Simulation summary

With DFT-PBEsol, we obtain for monoclinic Fe2 Mn2 Ni1 Pd1 (P2/m, monoclinic) (remark: doubtful) a bulk modulus of 161 GPa.